Relaxed structures from a DFT study of these cases:
- a 2-atom Ni cluster on bare Si(100), with buckled dimers (p(2×2))
- a single Ni adatom on bare Si(100), with buckled dimers (p(2×2))
- a 3-atom Ni cluster on bare Si(100), with buckled dimers (p(2×2))
- a 4-atom Ni cluster on bare Si(100), with buckled dimers (p(2×2))
- a 5-atom Ni cluster on bare Si(100), with buckled dimers (p(2×2))
- a 6-atom Ni cluster on bare Si(100), with buckled dimers (p(2×2))

They can include metastable forms and reference structures, such as a clean host or a free molecule. Learned potentials proposed many of the starting structures, and made any amorphous part.

A slab (H16Ni6Si56), relaxed in rev-vdW-DF2 with the first 32 atoms held:
78
Lattice="10.8715 0 0 0 10.8715 0 0 0 27.7" pbc="T T F"
H 0.814 0.798 2.007
H 6.227 0.815 2
H 1.92 1.904 2.007
H 7.338 1.927 2
H 3.515 3.532 2.007
H 8.969 3.509 2
H 4.622 4.638 2.007
H 10.08 4.621 2
H 6.25 6.233 2.007
H 0.791 6.251 2
H 7.356 7.34 2.007
H 1.903 7.362 2
H 3.533 8.945 2
H 8.951 8.968 2.007
H 4.644 10.056 2
H 10.057 10.074 2.007
Si 0 0 2.928
Si 5.436 0 2.928
Si 2.718 2.718 2.928
Si 8.154 2.718 2.928
Si 0 5.436 2.928
Si 5.436 5.436 2.928
Si 2.718 8.154 2.928
Si 8.154 8.154 2.928
Si 4.077 1.359 4.287
Si 9.513 1.359 4.287
Si 1.359 4.077 4.287
Si 6.795 4.077 4.287
Si 4.077 6.795 4.287
Si 9.513 6.795 4.287
Si 1.359 9.513 4.287
Si 6.795 9.513 4.287
Si 5.427 2.702 5.647
Si 2.647 5.483 5.639
Si 0.006 8.138 5.649
Si 2.805 10.807 5.605
Si 8.078 0.042 5.664
Si 0.004 2.761 5.696
Si 8.218 5.383 5.66
Si 5.441 8.18 5.672
Si 1.423 1.282 6.876
Si 4.083 4.142 6.87
Si 6.856 6.812 6.899
Si 9.5 9.537 6.904
Si 6.682 1.343 7.13
Si 1.246 6.739 7.104
Si 4.028 9.394 7.129
Si 9.453 4.011 7.19
Ni 3.961 0.896 7.478
Ni 0.768 3.101 8.139
Si 5.327 5.536 8.238
Si 10.782 0.051 8.255
Ni 5.967 8.61 8.396
Si 3.039 2.873 8.508
Si 2.586 8.001 8.537
Si 8.308 8.328 8.501
Si 8.013 2.689 8.556
Si 10.82 5.393 8.594
Si 5.614 0.041 8.85
Ni 1.995 0.895 9.08
Ni 7.302 6.407 9.093
Ni 3.664 9.838 9.331
Si 9.422 1.226 9.806
Si 6.601 4.157 9.777
Si 1.227 9.549 9.77
Si 3.979 6.642 9.88
Si 1.439 4.234 10.058
Si 9.359 6.574 10.098
Si 7.008 9.632 10.235
Si 3.976 1.124 10.3
Si 0.608 2.096 10.545
Si 4.449 3.405 10.474
Si 9.991 8.773 10.492
Si 6.019 7.539 10.711
Si 7.508 5.708 11.421
Si 2.012 0.294 11.473
Si 3.092 5.103 11.526
Si 8.749 10.539 11.553

A slab (H16Ni6Si56), relaxed in PBEsol with the first 32 atoms held:
78
Lattice="10.8715 0 0 0 10.8715 0 0 0 27.7" pbc="T T F"
H 0.814 0.798 2.007
H 6.227 0.815 2
H 1.92 1.904 2.007
H 7.338 1.927 2
H 3.515 3.532 2.007
H 8.969 3.509 2
H 4.622 4.638 2.007
H 10.08 4.621 2
H 6.25 6.233 2.007
H 0.791 6.251 2
H 7.356 7.34 2.007
H 1.903 7.362 2
H 3.533 8.945 2
H 8.951 8.968 2.007
H 4.644 10.056 2
H 10.057 10.074 2.007
Si 0 0 2.928
Si 5.436 0 2.928
Si 2.718 2.718 2.928
Si 8.154 2.718 2.928
Si 0 5.436 2.928
Si 5.436 5.436 2.928
Si 2.718 8.154 2.928
Si 8.154 8.154 2.928
Si 4.077 1.359 4.287
Si 9.513 1.359 4.287
Si 1.359 4.077 4.287
Si 6.795 4.077 4.287
Si 4.077 6.795 4.287
Si 9.513 6.795 4.287
Si 1.359 9.513 4.287
Si 6.795 9.513 4.287
Si 8.145 0.032 5.635
Si 0.008 2.691 5.647
Si 2.753 5.411 5.635
Si 8.146 5.408 5.62
Si 0.049 8.129 5.612
Si 5.399 8.182 5.636
Si 2.696 0.011 5.679
Si 5.464 2.707 5.673
Si 6.736 6.752 6.907
Si 9.58 9.555 6.876
Si 9.418 3.953 6.965
Si 4.096 4.076 7.005
Si 1.503 6.864 6.967
Si 1.351 1.385 7.059
Si 6.815 1.352 7.093
Si 4.058 9.521 7.061
Si 8.109 8.22 8.051
Si 0.098 5.277 8.153
Si 5.388 0.031 8.449
Si 2.725 2.77 8.392
Si 5.463 5.418 8.362
Si 0.033 10.799 8.367
Si 3.017 8.079 8.629
Si 8.213 2.469 8.653
Ni 1.007 7.123 9.144
Ni 9.1 4.474 9.186
Si 9.528 6.918 9.327
Si 6.837 9.414 9.587
Si 4.176 1.559 9.837
Si 1.304 4.088 9.786
Si 6.816 4.134 9.771
Si 1.346 9.386 9.764
Si 9.562 0.988 10.01
Si 4.293 6.582 10.059
Si 2.152 0.601 10.525
Si 6.625 7.306 10.683
Ni 10.655 5.626 10.815
Ni 2.248 5.976 10.94
Si 8.776 9.734 10.851
Si 0.488 2.12 11.047
Si 8.313 5.449 11.137
Si 5.445 2.933 11.336
Si 0.331 7.792 11.295
Ni 8.929 7.597 11.426
Si 3.586 4.361 11.463
Ni 1.468 3.873 11.958

A slab (H16Ni6Si56), relaxed in rev-vdW-DF2 with the first 32 atoms held:
78
Lattice="10.8715 0 0 0 10.8715 0 0 0 27.7" pbc="T T F"
H 0.814 0.798 2.007
H 6.227 0.815 2
H 1.92 1.904 2.007
H 7.338 1.927 2
H 3.515 3.532 2.007
H 8.969 3.509 2
H 4.622 4.638 2.007
H 10.08 4.621 2
H 6.25 6.233 2.007
H 0.791 6.251 2
H 7.356 7.34 2.007
H 1.903 7.362 2
H 3.533 8.945 2
H 8.951 8.968 2.007
H 4.644 10.056 2
H 10.057 10.074 2.007
Si 0 0 2.928
Si 5.436 0 2.928
Si 2.718 2.718 2.928
Si 8.154 2.718 2.928
Si 0 5.436 2.928
Si 5.436 5.436 2.928
Si 2.718 8.154 2.928
Si 8.154 8.154 2.928
Si 4.077 1.359 4.287
Si 9.513 1.359 4.287
Si 1.359 4.077 4.287
Si 6.795 4.077 4.287
Si 4.077 6.795 4.287
Si 9.513 6.795 4.287
Si 1.359 9.513 4.287
Si 6.795 9.513 4.287
Si 8.14 0.038 5.643
Si 2.743 5.414 5.649
Si 8.143 5.413 5.637
Si 0.046 8.129 5.628
Si 5.412 8.171 5.648
Si 2.695 0.018 5.688
Si 0.01 2.689 5.67
Si 5.463 2.708 5.683
Si 9.569 9.558 6.89
Si 9.432 3.974 6.996
Si 4.09 4.075 7.017
Si 6.741 6.748 6.958
Si 1.476 6.843 7.005
Si 1.353 1.38 7.098
Si 6.811 1.352 7.119
Si 4.086 9.543 7.056
Si 8.123 8.226 8.097
Si 0.105 5.236 8.287
Si 2.753 2.756 8.43
Si 5.44 5.407 8.408
Si 0.015 10.791 8.404
Si 5.41 0.011 8.498
Si 3.021 8.118 8.604
Si 8.199 2.5 8.675
Ni 8.974 4.582 9.185
Ni 1.028 7.116 9.2
Si 9.547 6.965 9.416
Si 6.872 9.411 9.667
Si 6.753 4.096 9.84
Si 1.344 9.373 9.791
Si 4.174 1.521 9.893
Si 1.393 4.053 9.884
Si 9.543 1.013 10.044
Si 4.212 6.594 10.075
Si 2.162 0.549 10.653
Si 6.516 7.316 10.756
Ni 10.635 5.558 10.858
Si 0.487 2.087 11.121
Ni 2.248 5.953 11.086
Si 8.717 9.843 11.054
Si 8.233 5.527 11.194
Si 5.446 2.872 11.445
Si 0.45 7.696 11.421
Ni 9.005 7.671 11.525
Si 3.603 4.358 11.719
Ni 1.46 3.823 12.096
